AuSn$_3$ (Pm$\bar{3}$m) by DFT (PBE) (remark: without LO-TO splitting) -> highest Γ-point phonon frequency 109 cm^-1